Calculations on a CaCoGa4(001) slab (space group Pmma, #51) (13.5 Å slab) with HSE06 hybrid DFT yield a N(E) within ~0.2 eV of E_F of 0.393 states/eV per atom.

Calculations on SrAl (space group P63/mmc, #194) with DFT-LDA yield a N(E) within ~0.2 eV of E_F of 0.657 states/eV per atom.

Calculations on the (010) surface of Au2Sn2Sb (space group Cmc21) (12.6 Å film) with r2SCAN meta-GGA yield a N(E) within ~0.2 eV of E_F of 0.423 states/eV per atom.

Calculations on a Hf3TaNi2(110) slab (space group Fmm2, #42) (4.4 Å slab) with BEEF-vdW yield a N(E) within ~0.2 eV of E_F of 1.351 states/eV per atom.

With PBEsol+SOC, we obtain for a TiW2Mn(110) slab (space group F-43m, #216) (6.5 Å slab) a N(E) within ~0.2 eV of E_F of 1.139 states/eV per atom, a largest atomic spin magnetic moment of 2.149 μ_B and a magnitude of the largest atomic orbital magnetic moment of 0.026 μ_B.

With HSEsol+SOC, we obtain for an Ir2PdSi2(100) slab (space group P4/mbm, #127) (10.5 Å slab) a N(E) within ~0.2 eV of E_F of 0.334 states/eV per atom.

Calculations on a Ti2V2Mn(101) slab (space group I4/mmm, #139) (11.8 Å slab) with WC yield a N(E) within ~0.2 eV of E_F of 1.274 states/eV per atom.

With BEEF-vdW, we obtain for the (100) surface of NbCuAl (space group I4mm) (4.3 Å film) a N(E) within ~0.2 eV of E_F of 0.543 states/eV per atom.

Calculations on a Sc6Al2O(111) slab (space group Fm-3m, #225) (15.2 Å slab) with r2SCAN meta-GGA yield a N(E) within ~0.2 eV of E_F of 1.114 states/eV per atom.

Calculations on the (100) surface of Pd8SbSe2 (space group C2/m) (13.9 Å film) with DFT (PBEsol) yield a N(E) within ~0.2 eV of E_F of 0.467 states/eV per atom.

Calculations on the (11-20) surface of MgCuS2 (space group P3m1) (7.6 Å film) with DFT (PBEsol) yield a N(E) within ~0.2 eV of E_F of 0.534 states/eV per atom.

With HSE06 hybrid DFT, we obtain for TiNi4 (space group I4/m, #87) a N(E) within ~0.2 eV of E_F of 0.784 states/eV per atom.

With DFT (PBEsol), we obtain for VHf2NbC4 (space group C2/m, #12) a N(E) within ~0.2 eV of E_F of 0.392 states/eV per atom, a G_Hill of 202.1 GPa, an E_VRH of 488.7 GPa, a ν_H of 0.209, a polycrystalline longitudinal sound velocity of 7.291 km s⁻¹ and a polycrystalline transverse sound velocity of 4.424 km s⁻¹.

With DFT-LDA, we obtain for the (10-10) surface of TiCu2Al (space group P63/mmc) (10.6 Å film) a N(E) within ~0.2 eV of E_F of 0.621 states/eV per atom.

Calculations on a Ta4AuC2As(11-20) slab (space group P-6m2, #187) (4.8 Å slab) with r2SCAN meta-GGA yield a N(E) within ~0.2 eV of E_F of 0.584 states/eV per atom.

Calculations on a Nb3WMo2(010) slab (space group Cm, #8) (6.4 Å slab) with DFT (PBEsol) yield a N(E) within ~0.2 eV of E_F of 1.126 states/eV per atom.

Calculations on Ti4RhPd (space group P4/mmm, #123) with DFT (PBEsol) yield a N(E) within ~0.2 eV of E_F of 0.680 states/eV per atom, a G_Hill of 72.11 GPa, an E_VRH of 188.8 GPa, an elastic tensor component C11 of 251.5 GPa, an elastic tensor component C12 of 122.1 GPa and an elastic tensor component C13 of 134.1 GPa.

Calculations on a (100) film of Mg2Zn2Al (about 13 Å thick (on the ordered crystal's own axes), with Pb for the outermost Mg) with HSE06 hybrid DFT (remark: doubtful) yield a N(E) within ~0.2 eV of E_F of 0.338 states/eV per atom.

Calculations on a Pd7AlGe2(100) slab (space group I4/mmm, #139) (4.0 Å slab) with HISS yield a N(E) within ~0.2 eV of E_F of 0.304 states/eV per atom.

With vdW-DF-C09, we obtain for a Ru3ZnSi2(110) slab (space group P4/mmm, #123) (8.2 Å slab) a N(E) within ~0.2 eV of E_F of 0.749 states/eV per atom.

Calculations on an Ag9Cu(110) slab (space group P4/m, #83) (13.5 Å slab) with HISS yield a N(E) within ~0.2 eV of E_F of 0.239 states/eV per atom.

Calculations on Sc6Zr2Ag (space group P-62m, #189) with HSE06 hybrid DFT yield a N(E) within ~0.2 eV of E_F of 0.944 states/eV per atom.

With TASK, we obtain for Rb2TaCl6 (space group Fm-3m, #225) a N(E) within ~0.2 eV of E_F of 1.223 states/eV per atom.

With vdW-DF3-opt2, we obtain for a La3Cu2Zn(110) slab (space group P4/mmm, #123) (7.7 Å slab) a N(E) within ~0.2 eV of E_F of 1.063 states/eV per atom.

Calculations on a HfPd5Cu2(100) slab (space group I4/mmm, #139) (6.0 Å slab) with DFT (PBEsol) yield a N(E) within ~0.2 eV of E_F of 0.494 states/eV per atom.

With MS1, we obtain for a sheet of Sn2Te3 (space group R-3m) (2 layers) (remark: doubtful) a N(E) within ~0.2 eV of E_F of 0.504 states/eV per atom.

Calculations on the (100) surface of RuB (space group Immm) (8.7 Å film) with DFT (PBEsol) yield a N(E) within ~0.2 eV of E_F of 0.472 states/eV per atom.

With DFT (PBEsol), we obtain for HfPt3Pd4 (space group Immm, #71) a N(E) within ~0.2 eV of E_F of 0.887 states/eV per atom.

Calculations on a ScNi3Ga2(10-10) slab (space group P63/mmc, #194) (7.0 Å slab) with SCAN+rVV10 yield a N(E) within ~0.2 eV of E_F of 0.763 states/eV per atom.

Calculations on a Hf2RuSi2(100) slab (space group P4/mbm, #127) (12.5 Å slab) with DFT (PBEsol) yield a N(E) within ~0.2 eV of E_F of 0.570 states/eV per atom.

With HSE06 hybrid DFT, we obtain for an ordered In0.75Ga0.25Te(11-20) slab (space group R-3m, #166) (10.7 Å slab) a N(E) within ~0.2 eV of E_F of 0.114 states/eV per atom.

Calculations on a Fe2CoPd3(101) slab (space group P4/mmm, #123) (10.3 Å slab) with r2SCAN meta-GGA (remark: doubtful) yield a N(E) within ~0.2 eV of E_F of 0.744 states/eV per atom.